Calculated properties

| crystal | case | theory | remark | equilibrium charge state with E_F = E_VBM of GaN [e] | q (E_F at GaN CBM) [e] |
|---|---|---|---|---|---|
| a Ga vacancy near the interface of pseudomorphic Al0.5Ga0.5N on GaN(0001) | 6.2 Å into the GaN from interface 1, the Ga face, (0001), of GaN against Al0.5Ga0.5N, at a site bonded to 4 N | DFT (r2SCAN) | one site in one model; shallow levels aren't counted; the defect moves or rebonds away from this site | 3 | -3 |
| gallium vacancy in the vicinity of the interface between a pseudomorphic Al₀.₂₅Ga₀.₇₅N layer and GaN(0001) | 1.0 Å deep in GaN from interface 1, the Ga-polar (0001) face of GaN in contact with Al₀.₂₅Ga₀.₇₅N, 4-fold N coordinated | HISS | one site in one model; shallow levels aren't counted; the defect moves or rebonds away from this site; a broken-symmetry spin state | 3 | -3 |
| Ga dangling bond with three N back-bonds where Ge replaces the Ga, near the Si₃N₄/GaN interface on the polar faces | in the GaN, 0.6 Å away from interface 1 with Si₃N₄, gallium face (0001) | HISS | one site in one model; shallow levels aren't counted | 2 | 0.00 |
| •N≡Ga3 dangling bond with an added F, near the interface of SiO₂ on polar-face GaN | in the GaN, 1.1 Å away from interface 2 with SiO₂, nitrogen face (0001̄) | hybrid DFT (HSE06) | one site in one model; shallow levels aren't counted; a lower structure may be missing; the passivant doesn't stay bonded at the defect; the defect moves or rebonds away from this site; the carrier is trapped on other atoms nearby | 1 | -2 |
| N on O's site near the interface of Al2O3 on GaN(0001) | 0.8 Å into the amorphous Al2O3 from interface 1, the Ga face, (0001), of GaN against Al2O3, at a site bonded to 2 Al + 1 Ga | HISS | one site in one model; shallow levels aren't counted | 1 | -1 |
| a Ga dangling bond (backed by three N) with added O near the interface of Al2SiO5 on GaN(0001) | 0.8 Å into the GaN from interface 1, the Ga face, (0001), of GaN against Al2SiO5 | hybrid DFT (HSE06) | one site in one model; shallow levels aren't counted; a lower structure may be missing; the passivant also bonds to other atoms; includes a wider rearrangement of the stack | 1 | -1 |
| interstitial H near the interface of HfO2 on GaN(0001) | 0.1 Å into the GaN from interface 2, the N face, (000-1), of GaN against HfO2, bonded to 1 N at charge +1, bonded to 3 Hf at charge -1 | DFT (r2SCAN) | one site in one model; shallow levels aren't counted; includes a wider rearrangement of the stack | 1 | -1 |